Simulation summary

bixbyite In2O3, Mg–Si complex (Mg_In–Si_In), charge +1, spin 1/2, on the In site with 6 O at a mean 2.18 Å and the In site with 6 O at a mean 2.19 Å, about C1 symmetry, nucleus: In with 6 O at 2.13 to 2.23 Å, 4.76 Å from the atom with the most spin by HSE06 hybrid DFT (remark: a lower, rearranged state exists; the isotropic part lacks core polarization) → isotropic ¹¹⁵In hyperfine coupling a -14.9 MHz, axial ¹¹⁵In hyperfine coupling b (A∥ = a + 2b) 1.21 MHz